According to PBEsol ΔSCF on r2SCAN+rVV10 geometries, a surface Ga atom (bonded to 3 O, and to C of the adsorbate; 1.2 Å below the adsorbate-free surface's top heavy atom) beside intact adsorbed CF2 on bare amorphous InGaZnO4 (coverage 0.86 per nm²) (remark: its lab check passed, but had no case like this; one small patch, and a learned potential made the glass; at best metastable, as a reacted form is lower; a bond of the surface opens) has a Ga 2p3/2 relative binding energy (substrate line set to zero) of 0.36 eV.